* gaseous POBr, name: bromooxophosphorus: binary-encounter-Bethe (BEB) theory on G0W0 levels//ωB97X-D3(BJ) (remark: this method missed its lab check) peak value of the total electron ionisation cross-section Q_ion 8.64 Å²
* gaseous SiMe, name: methylsilicon: binary-encounter-Bethe (BEB) theory on G0W0 levels//ωB97X-D3(BJ) (remark: this method missed its lab check) peak value of the total electron ionisation cross-section Q_ion 7.65 Å²
* gaseous SnEt4, name: tetraethyltin: binary-encounter-Bethe (BEB) theory on G0W0 levels//ωB97X-D3(BJ) (remark: this method missed its lab check) peak value of the total electron ionisation cross-section Q_ion 29.4 Å²
* gaseous Sb(SiMe3)2, name: bis(trimethylsilyl)antimony: binary-encounter-Bethe (BEB) theory on Hartree-Fock orbitals with an ωB97M-V threshold (remark: this method missed its lab check) peak value of the total electron ionisation cross-section Q_ion 29.1 Å²
* gaseous Ni(C2H4)(CO), name: carbonyl(ethylene)nickel: binary-encounter-Bethe (BEB) theory on G0W0 levels//ωB97X-D3(BJ) (remark: not checked against measurements) peak value of the total electron ionisation cross-section Q_ion 13.7 Å², electron impact energy at maximum σ_ion 91 eV
* gaseous GaCl2(OSiH3), name: dichloro(siloxo)gallium: binary-encounter-Bethe (BEB) theory on G0W0 levels//ωB97X-D3(BJ) (remark: this method missed its lab check) peak value of the total electron ionisation cross-section Q_ion 14.5 Å²
* gaseous TeF3, name: tellurium trifluoride: binary-encounter-Bethe (BEB) theory on Hartree-Fock orbitals with an ωB97M-V threshold (remark: this method missed its lab check) peak value of the total electron ionisation cross-section Q_ion 6.37 Å²
* gaseous SbH2Et, name: ethyldihydridoantimony: binary-encounter-Bethe (BEB) theory on G0W0 levels//ωB97X-D3(BJ) (remark: this method missed its lab check) peak value of the total electron ionisation cross-section Q_ion 11.9 Å²
* gaseous Al(NH2), name: amidoaluminium: binary-encounter-Bethe (BEB) theory on G0W0 levels//ωB97X-D3(BJ) (remark: this method missed its lab check) peak value of the total electron ionisation cross-section Q_ion 6.68 Å²
* gaseous InMe3(NCMe), name: (acetonitrile)trimethylindium: binary-encounter-Bethe (BEB) theory on G0W0 levels//ωB97X-D3(BJ) (remark: this method missed its lab check) peak value of the total electron ionisation cross-section Q_ion 22.0 Å²
* gaseous AsCl3, name: arsenic trichloride: binary-encounter-Bethe (BEB) theory on Hartree-Fock orbitals with an ωB97M-V threshold (remark: this method missed its lab check) peak value of the total electron ionisation cross-section Q_ion 12.3 Å²
* gaseous Ir(acac), name: (acetylacetonato)iridium: binary-encounter-Bethe (BEB) theory on G0W0 levels//ωB97X-D3(BJ) (remark: not checked against measurements) peak value of the total electron ionisation cross-section Q_ion 25.6 Å², electron impact energy at maximum σ_ion 72 eV
* gaseous In(EtCp)Me2, name: (ethylcyclopentadienyl)dimethylindium: binary-encounter-Bethe (BEB) theory on G0W0 levels//ωB97X-D3(BJ) (remark: this method missed its lab check) peak value of the total electron ionisation cross-section Q_ion 29.9 Å²
* gaseous [MgF2]2, name: magnesium difluoride dimer: binary-encounter-Bethe (BEB) theory on Hartree-Fock orbitals with an ωB97M-V threshold (remark: this method missed its lab check; its ionization threshold is unsure) peak value of the total electron ionisation cross-section Q_ion 7.92 Å²